Calculated properties

formula & symmetry & case & functional & remark & result \\
\hline
Al3Lu & Pm-3m & antisite disorder, long-range order parameter 0.00, where 1 is ordered and 0 random & GGA-PBEsol & the lattice partly rebuilt itself on relaxing; a cell changed shape, which a film might not allow & typical nearest-neighbour Lu–Lu separation 3.38 Å; typical nearest-neighbor distance from Lu to Al 2.90 Å; typical nearest-neighbour Al–Al separation 2.64 Å \\
amorphous phase of LuSi & - & from a melt-quench simulation & GGA-PBEsol & a learned potential made the glass & typical nearest Lu–Lu distance 3.30 Å; typical distance from Lu to its nearest Si neighbor 2.77 Å; typical nearest Si–Si distance 2.42 Å \\